Ag on a lattice site (AgNi) in fcc nickel was studied in RPBE, where its local moment on the solute equals 0.0 μB and its change in the total moment from the defect equals -1.1 μB.

Within PBEsol, an Ag-vacancy complex (AgCo–VCo) in α-cobalt (most stable configuration on the diffusion path) is found to have a local moment on the solute of 0.1 μB and a change in the total moment from the defect of -2.9 μB.

Within RPBE, W on Au's site in Au (space group Fm-3m) is found to have a local moment on the solute of 1.3 μB and a change in the total moment from the defect of 2.1 μB.

Cr on a lattice site (CrRu) in hcp ruthenium (space group #194) was studied in RPBE, where its local moment on the solute equals 0.0 μB and its change in the total moment from the defect equals 0.0 μB.

Mn on a lattice site (MnCu) in copper (space group #225) was studied in r²SCAN, where its local moment on the solute equals 3.9 μB and its change in the total moment from the defect equals 4.3 μB.